First-principles data

Crystal & System & Functional & Force pulling the S back (at 7.62 fs) [eV/Å] & Force pulling the S back (at 15.91 fs) [eV/Å] & Force pulling the S back (at 23.9 fs) [eV/Å] & Force pulling the S back (at 35.81 fs) [eV/Å] & Force pulling the S back (at 51.76 fs) [eV/Å] & Force pulling the S back (at 69.76 fs) [eV/Å] \\
\hline
reconstructed bare monoclinic HfO2(001), then sulfur-substituted (S for O, 0.9 per 100 Å²) & recoil ejection of S from the surface, PKA: outermost S with 3 S–Hf bonds to the surface, E_PKA = 8.566 eV, direction: outward normal, cell: 1.06 nm², temperature: 0 K, one trajectory & r2SCAN molecular dynamics & 2.71 & 3.88 & 3.83 & 2.88 & 1.05 & 0.74 \\